HSE06 predicts that the (100) surface of BaPd$_2$Ga intermetallic in Pmmn, no. 59 (8.7 Å film) has a workfunction of 2.96 eV.
r2SCAN+rVV10 predicts that the (0001) surface of copper germanide (Cu$_3$Ge) in P6$_3$/mmc, no. 194 (12.5 Å film) has a N(E) within ~0.2 eV of E$_F$ of 0.285 states/eV per atom.
r2SCAN+D3(BJ) predicts that a neutral native Pd interstitial in BaPdSn$_3$ intermetallic in I4mm, no. 107 (25-atom cell, from the pure elements) (remark: doubtful: it includes the strain energy of another functional's geometry) has a formation enthalpy of -0.16 eV.
PBEsol predicts that a neutral Na vacancy (site 1 of 2) in AgNa$_2$SbCl$_6$ in R3, no. 146 (40-atom cell, from the pure elements) has a formation enthalpy of 3.28 eV.